We ran DFT-LDA on the Hf2CN(010) surface [Pmmn] (film thickness 9.1 Å) (remark: doubtful: it includes the strain energy of another functional's geometry) and found that its surface energy is 2.1 J/m². We ran DFT-LDA on the B1 InN(001) surface (film thickness 9.3 Å) and found that its surface energy is 1.0 J/m². When the GaAl2P3(010) surface [Imm2] (film thickness 11.6 Å) is calculated with r²SCAN (remark: doubtful: it includes the strain energy of another functional's geometry), the surface energy is 1.1 J/m². When the TaSiC2(11-20) surface [R3m] (film thickness 8.0 Å) is calculated with GGA-PBE (remark: doubtful: it includes the strain energy of another functional's geometry), the surface energy is 2.0 J/m². When the (11-20) surface of PbMgSSe [R3m] (8.0 Å film) is calculated with GGA-PBEsol, the surface energy is 0.5 J/m². When the CoAg(11-20) surface [R-3m] (film thickness 8.0 Å) is calculated with GGA-PBE (remark: doubtful: it includes the strain energy of another functional's geometry), the surface energy is 1.3 J/m². We ran GGA-PBE on the CoWP(001) surface [Pnma] (film thickness 13.5 Å) and found that its surface energy is 2.4 J/m². When the Li3As(111) surface [Pm-3m] (film thickness 6.8 Å) is calculated with GGA-PBE (remark: doubtful: it includes the strain energy of another functional's geometry), the surface energy is 0.4 J/m². When the (100) surface of MgCdZnO3 [P21/m] (16.4 Å film) is calculated with BLYP (remark: doubtful: it includes the strain energy of another functional's geometry), the surface energy is 1.5 J/m². We ran SevenNet-l3i5 (machine-learned potential) on the IrAl3(11-20) surface [R-3m] (film thickness 8.6 Å) and found that its surface energy is 1.2 J/m². We ran GGA-PBE on the In2PSb(11-20) surface [R3m] (film thickness 4.4 Å) and found that its surface energy is 0.3 J/m². We ran PBEsol+D3(BJ) on the (11-20) surface of Zn2STe [P3m1] (6.1 Å film) (remark: doubtful: it includes the strain energy of another functional's geometry) and found that its surface energy is 0.5 J/m².